transition-state theory on r²SCAN+rVV10 gives tetraisopropoxohafnium adsorbed on a full inhibitor layer of (dimethylamino)trimethylsilane (bound by SiMe3(NMe2) → SiC5H14N* + ½ H2; 1.9 per nm²), less one molecule per cell, on clean ruthenium (0001) surface (1.57 nm² surface unit cell, gas-phase pressure of 10 Pa) (remark: not checked against measurements; with estimated vibrations) a log10 θ_eq of the intact molecule at 250 °C, neglecting reactions of 0.0.

binary-encounter-Bethe (BEB) theory on Hartree-Fock orbitals with an ωB97M-V threshold predicts that gaseous ZnEt(OSiMe3) (name: ethyl(trimethylsiloxo)zinc) (remark: not checked against measurements) has a Maxwellian electron-impact ionization rate coefficient at T_e = 2 eV of 3.7e-16 m³/s, a Maxwellian electron-impact ionization rate coefficient at T_e = 3 eV of 3.3e-15 m³/s, a Maxwellian electron-impact ionization rate coefficient at T_e = 5 eV of 2.4e-14 m³/s and a Maxwellian electron-impact ionization rate coefficient at T_e = 10 eV of 1.4e-13 m³/s.

PW6B95-D3(BJ)//ωB97X-D3(BJ) predicts that TiBr4 + Al(CH3)3 → Ti(CH3)Br3 + Al(CH3)2Br (gas-phase ligand exchange) (remark: not checked against measurements) has an enthalpy of the singlet transition state for step 2 of 2 relative to the separated reactants at 298 K of -14.2 kJ mol⁻¹.

r²SCAN on r²SCAN+rVV10 geometries predicts that the reaction Si-CH3 + HBr → Si-Br + CH4 of one molecule with one Si-CH3 bond in Si27C18O45H54 model of organosilicate glass (SiCOH) with a methyl-to-silicon ratio of 2:3 (at the bond giving the lowest saddle point located) (remark: barely checked against measurements; the glass is a bond-switching model; probably about 0.2 eV too low, to judge by coupled cluster on molecules) has an E_TS − E(lowest state of the molecule beside the bond) of 1.56 eV.